- Nb10C7 [C2/m]: DFT-r2SCAN energy of formation -0.61 eV/atom